First-principles data

Compound; Space group; Theory; Result; measured
Nb3InS6; P6322; r²SCAN; "mass per unit volume 4.91 g/cm3; formation energy with respect to competing phases 10 meV atom⁻¹; E_coh per atom 5.13 eV per atom; DOS(EF) 0.30 per eV per atom"; -
PdSi2; Fm-3m; r²SCAN; "mass per unit volume 5.63 g/cm3; formation energy with respect to competing phases 198 meV atom⁻¹; E_coh per atom 4.62 eV per atom; DOS(EF) 0.28 per eV per atom"; -
RbPd2Te3; R-3m; r2SCAN+rVV10; "mass per unit volume 6.18 g/cm3; formation energy with respect to competing phases 9 meV atom⁻¹; E_coh per atom 3.48 eV per atom"; -
aluminium phosphide; P42/mnm; r2SCAN+rVV10; "mass per unit volume 2.25 g/cm3; formation energy with respect to competing phases 77 meV atom⁻¹; E_coh per atom 4.30 eV per atom"; "AlP (F-43m): cohesive energy = 4.26 eV per atom (bulk 3D crystal); AlP (cubic, F-43m): density = 2.4 g/cm³ (300 K)"
RuSe; P63/mmc; r²SCAN; "mass per unit volume 9.07 g/cm3; formation energy with respect to competing phases 369 meV atom⁻¹; E_coh per atom 4.44 eV per atom; DOS(EF) 0.66 per eV per atom"; -
SrSb4Se4; P-3m1; vdW-DF-cx; "mass per unit volume 5.80 g/cm3; formation energy with respect to competing phases 53 meV atom⁻¹; DOS(EF) 0.03 per eV per atom"; -
BeCaGe; P-6m2; r²SCAN; "mass per unit volume 3.46 g/cm3; formation energy with respect to competing phases 34 meV atom⁻¹; E_coh per atom 3.73 eV per atom; DOS(EF) 0.34 per eV per atom"; -
Se3S; P3121; r²SCAN; "mass per unit volume 3.86 g/cm3; formation energy with respect to competing phases 28 meV atom⁻¹; E_coh per atom 2.61 eV per atom"; -
ZnGeS2; P3m1; r²SCAN; "mass per unit volume 4.06 g/cm3; formation energy with respect to competing phases 118 meV atom⁻¹; E_coh per atom 3.34 eV per atom"; -
Fe3Rh2TeSe12; P2/m; r²SCAN; "mass per unit volume 6.96 g/cm3; formation energy with respect to competing phases 32 meV atom⁻¹; E_coh per atom 3.51 eV per atom"; -
Ag2HgAl2; I4/mmm; r2SCAN+rVV10; "mass per unit volume 8.95 g/cm3; formation energy with respect to competing phases 67 meV atom⁻¹; E_coh per atom 2.88 eV per atom; DOS(EF) 0.35 per eV per atom"; -
WLuC2; R-3m; r²SCAN; "mass per unit volume 13.43 g/cm3; E_coh per atom 7.26 eV per atom; DOS(EF) 0.40 per eV per atom"; -
ReWCaCsO8; P2/c; r²SCAN; "mass per unit volume 5.72 g/cm3; formation energy with respect to competing phases 50 meV atom⁻¹; E_coh per atom 5.83 eV per atom"; -
NiPbNa2O4; C2/c; r2SCAN+U; "mass per unit volume 6.58 g/cm3; formation energy with respect to competing phases 16 meV atom⁻¹"; -
Sn2Mg3; R-3c; r²SCAN; "mass per unit volume 4.11 g/cm3; formation energy with respect to competing phases 86 meV atom⁻¹; E_coh per atom 2.48 eV per atom; DOS(EF) 0.16 per eV per atom"; -
ordered W0.5Mo0.5B4; P-6m2; r²SCAN; "mass per unit volume 7.38 g/cm3; formation energy with respect to competing phases 8 meV atom⁻¹; E_coh per atom 6.56 eV per atom; DOS(EF) 0.10 per eV per atom"; -
ZnCdMgAs2; P3m1; r²SCAN; "mass per unit volume 5.58 g/cm3; formation energy with respect to competing phases 54 meV atom⁻¹; E_coh per atom 2.35 eV per atom"; -
columbite-type manganese metavanadate; -; r²SCAN; "mass per unit volume 4.63 g/cm3; formation energy with respect to competing phases 11 meV atom⁻¹; E_coh per atom 5.74 eV per atom"; -
TiRu2Ge; P63/mmc; r²SCAN; "mass per unit volume 8.83 g/cm3; formation energy with respect to competing phases 437 meV atom⁻¹; E_coh per atom 5.62 eV per atom; DOS(EF) 1.07 per eV per atom"; -
RbSiAsTe; P63mc; r²SCAN; "mass per unit volume 4.08 g/cm3; formation energy with respect to competing phases 36 meV atom⁻¹; E_coh per atom 3.23 eV per atom"; -
Zn7Mn9S16; P-4; r²SCAN; "mass per unit volume 3.70 g/cm3; formation energy with respect to competing phases 11 meV atom⁻¹; E_coh per atom 3.76 eV per atom"; -
Bi2HgTe4; R-3m; r2SCAN+D4; "mass per unit volume 8.08 g/cm3; formation energy with respect to competing phases 44 meV atom⁻¹"; -
Ga2ZnGeN4; Cmc21; r²SCAN; "mass per unit volume 6.08 g/cm3; formation energy with respect to competing phases 16 meV atom⁻¹; E_coh per atom 4.23 eV per atom"; -
MgHf2N3; P-3m1; r²SCAN; "mass per unit volume 10.35 g/cm3; formation energy with respect to competing phases 38 meV atom⁻¹; E_coh per atom 6.54 eV per atom; DOS(EF) 0.16 per eV per atom"; -